Calculated properties

Formula, Space group, Case, Method, Remark, Result
NiSi, Pnma, "Nb migration by the interstitial mechanism, axes b < a < c", DFT-r2SCAN, -, Bader charge of Nb (in the lowest state) 0.95 e; magnetic moment of Nb (in the lowest state) 0 μB; relaxation volume (in the lowest state) 24.8 Å³; shortest Nb-Si distance (in the lowest state) 2.42 Å; shortest Nb-Ni distance (in the lowest state) 2.66 Å
amorphous HfO₂ bearing 6.7 OH groups per square nanometer, -, "Nb atom (bonded to 5 Cl, and to O of the surface) of intact adsorbed NbCl5, at a coverage of 0.84/nm²", r2SCAN on r2SCAN+rVV10 geometries, "one small patch, and a learned potential made the glass; a bond of the surface opens; less sure, as electrons probably drifted into a level that the hole pulls down", "Bader charge of Nb (with the core hole, counting its charge) 2.25 e; adsorbate's gain of Bader electrons with the core hole (which overstates the charge transfer) 0.34"